ZnSiO3 (Ibam), In substituting for Si, 25% In by DFT-PBEsol -> total magnetic moment per cell 0.999 μ_B, largest local magnetic moment (spin contribution) 0.205 μ_B
zincblende AlAs (F-43m), neutral V(Al) center, 54-atom cell by DFT-PBEsol (remark: doubtful: the moment doesn't fit the electron count, so bands are partly filled on this k-mesh) -> total magnetic moment per cell 1.25 μ_B, largest local magnetic moment (spin contribution) 0.240 μ_B
calcite-type AlBO$_{3}$, Zn-on-B substitution, 1 in every 8 substituted by DFT (LDA) -> total magnetic moment per cell 1 μ_B, largest local magnetic moment (spin contribution) 0.187 μ_B
C2CoN2S2 (C2/m), neutral V(S) center, 28-atom cell by r2SCAN+rVV10 -> total magnetic moment per cell 4 μ_B, largest local magnetic moment (spin contribution) 0.887 μ_B
ordered LiTa0.5Nb0.5O3 (R3), neutral V(Li) center (site 1 of 2), 40-atom cell by DFT-PBEsol -> total magnetic moment per cell 1 μ_B, largest local magnetic moment (spin contribution) 0.132 μ_B
ordered Sn0.25Ge0.75 (P-3m1), In(Ge) center (site 2 of 3), 1 in 24 by r2SCAN+D3(BJ)-ATM (remark: doubtful) -> total magnetic moment per cell 0.132 μ_B, largest local magnetic moment (spin contribution) 0.009 μ_B
GeSi11 (P3m1), Co(Si) center (site 3 of 11), 1 in 33 by DFT-r2SCAN (remark: doubtful: the moment doesn't fit the electron count, so bands are partly filled on this k-mesh) -> total magnetic moment per cell 1.241 μ_B, largest local magnetic moment (spin contribution) 0.724 μ_B
rhombohedral Cl3Cr, neutral V(Cl) center, 32-atom cell by DFT (LDA) -> total magnetic moment per cell 25 μ_B, largest local magnetic moment (spin contribution) 3.539 μ_B
ordered Mg0.4Zn0.6O (Cm), Ag(Zn) center (site 3 of 3), 1 in 9 by PBEsol+U -> total magnetic moment per cell 1 μ_B, largest local magnetic moment (spin contribution) 0.297 μ_B
ordered In0.5Ga0.5S0.25Se0.75 (P3m1), Hg(Ga) center (next to 1 Ga and 3 Se), 1 in 8 by PBE+D3(BJ) (remark: doubtful: the moment doesn't fit the electron count, so bands are partly filled on this k-mesh) -> total magnetic moment per cell 0.556 μ_B, largest local magnetic moment (spin contribution) 0.038 μ_B
ordered TiNCl0.5Br0.5 (R3m), S(Cl) center, 1 in 4 by DFT (LDA) (remark: doubtful) -> total magnetic moment per cell 0.103 μ_B, largest local magnetic moment (spin contribution) 0.036 μ_B
copper scandium gallium oxide Cu2ScGaO4 (P-3m1), neutral Ga(i) center, 32-atom cell by DFT-PBE (remark: doubtful) -> total magnetic moment per cell 0.122 μ_B, largest local magnetic moment (spin contribution) 0.020 μ_B
magnesium zinc oxide Mg2ZnO3 (P-6m2), Cu(Mg) center (site 2 of 3), 25% Cu by DFT-r2SCAN -> total magnetic moment per cell 1 μ_B, largest local magnetic moment (spin contribution) 0.645 μ_B
ordered AlSe0.75S0.25 (P3m1), Zn(Al) center (site 2 of 4), 1 in 16 by LAK (remark: doubtful: the moment doesn't fit the electron count, so bands are partly filled on this k-mesh) -> total magnetic moment per cell 0.569 μ_B, largest local magnetic moment (spin contribution) 0.036 μ_B
ordered In0.5Al1.5O3 (R3), Ce(Al) center (site 3 of 3), 1 in 12 by PBE+D3(BJ) -> total magnetic moment per cell 1 μ_B, largest local magnetic moment (spin contribution) 1.013 μ_B
epsilon-FeSi (P213), neutral Si vacancy, 32-atom cell by DFT-PBEsol (remark: doubtful: the moment doesn't fit the electron count, so bands are partly filled on this k-mesh) -> total magnetic moment per cell 4.17 μ_B, largest local magnetic moment (spin contribution) 0.991 μ_B
Ga2PAs (P3m1), neutral As interstitial, 36-atom cell by DFT-r2SCAN (remark: doubtful: the moment doesn't fit the electron count, so bands are partly filled on this k-mesh) -> total magnetic moment per cell 0.750 μ_B, largest local magnetic moment (spin contribution) 0.133 μ_B
ordered GaSe0.5S0.5 (P-6m2), As(Se) center, 1 in 8 by optB88-vdW (remark: doubtful: the moment doesn't fit the electron count, so bands are partly filled on this k-mesh) -> total magnetic moment per cell 0.555 μ_B, largest local magnetic moment (spin contribution) 0.101 μ_B
BiSbSeTe2, neutral Te(Sb) center in a sheet, 20-atom cell by DFT-PBE (remark: doubtful) -> total magnetic moment per cell 0.333 μ_B, largest local magnetic moment (spin contribution) 0.163 μ_B
Mg7S6Se (Imm2), Sb substituting for S (site 2 of 3), 8.33% Sb by DFT-r2SCAN -> total magnetic moment per cell 1 μ_B, largest local magnetic moment (spin contribution) 0.293 μ_B
cuprite (Cu2O), Cd(Cu) center, 1 in 16 by DFT-PBE (remark: doubtful) -> total magnetic moment per cell 0.000 μ_B, largest local magnetic moment (spin contribution) 0.000 μ_B
ordered In0.5Ga0.5P (P3m1), neutral V(In) center, 36-atom cell by PBEsol+D3 (remark: doubtful) -> total magnetic moment per cell 0.250 μ_B, largest local magnetic moment (spin contribution) 0.114 μ_B
BSb, Ge(B) center in a sheet, 1 in 16 by HSEsol -> total magnetic moment per cell 1 μ_B, largest local magnetic moment (spin contribution) 0.128 μ_B
ceria (CeO2) (Fm-3m), neutral V(O) center, 24-atom cell by DFT-PBE -> total magnetic moment per cell 2 μ_B, largest local magnetic moment (spin contribution) 0.291 μ_B
ordered InAs0.5Sb0.5 (P3m1), neutral Sb(In) center (next to 1 As and 3 Sb), 36-atom cell by HSE03 -> total magnetic moment per cell 0.004 μ_B, largest local magnetic moment (spin contribution) 0.002 μ_B
In7PAs6 (R3), Pb substituting for In (site 1 of 3), 1 in 14 by DFT (LDA) (remark: doubtful) -> total magnetic moment per cell 0.012 μ_B, largest local magnetic moment (spin contribution) 0.002 μ_B
ordered Ga0.5Al0.5B2N3 (Cm), neutral V(N) center (site 6 of 6), 36-atom cell by r2SCAN+D3(BJ)-ATM -> total magnetic moment per cell 1 μ_B, largest local magnetic moment (spin contribution) 0.094 μ_B
Cu2InGaO4 (P-3m1), Pb substituting for In, 1 in 4 by DFT-PBEsol (remark: doubtful) -> total magnetic moment per cell 0.110 μ_B, largest local magnetic moment (spin contribution) 0.020 μ_B
magnesium zinc oxide Mg5ZnO6 (C2/m), Cu(Mg) center (site 2 of 3), 20% Cu by DFT (LDA) -> total magnetic moment per cell 1 μ_B, largest local magnetic moment (spin contribution) 0.563 μ_B
zirconium oxide ZrO2 (Ccce), Nb(Zr) center, under +2% of biaxial strain in the (110) plane, 1 in 8 by DFT-PBEsol -> total magnetic moment per cell 1 μ_B, largest local magnetic moment (spin contribution) 0.694 μ_B
1T-HfS2 (P-3m1), Lu(Hf) center, under +3% of biaxial strain in the (0001) plane, 1 in 9 by PBE+D3(BJ) (remark: doubtful) -> total magnetic moment per cell 0.456 μ_B, largest local magnetic moment (spin contribution) 0.021 μ_B
indium gallium aluminum nitride In3Ga2AlN6 (Cm), Hg(Ga) center (site 1 of 2), 1 in 6 by DFT-PBEsol (remark: doubtful) -> total magnetic moment per cell 0.170 μ_B, largest local magnetic moment (spin contribution) 0.033 μ_B